Calculated properties

Crystal	Space group	System	Theory	Remark	Energy relative to the P-6m2 order with 25% unlike pairs [meV/atom]
WMoN2	P-6m2	P-6m2 order with 62% unlike pairs	LAK	doubtful: it includes the strain energy of another functional's geometry	9.907